- Fe4RuV5 (space group P4/mmm, tetragonal): SevenNet-l3i5 (machine-learned potential) shear modulus (Hill average) 41.18 GPa, Young's modulus (Hill average) 115.9 GPa, elastic constant C11 264.8 GPa, elastic constant C12 184.6 GPa, elastic constant C13 176.7 GPa, elastic constant C33 277.2 GPa
- AlB2-type niobium diboride, under biaxial strain of +2.4% in the (10-10) plane: WC density of states within about 0.2 eV of the Fermi level 0.378 states/eV per atom, mean Fermi velocity 7.651 10⁵ m/s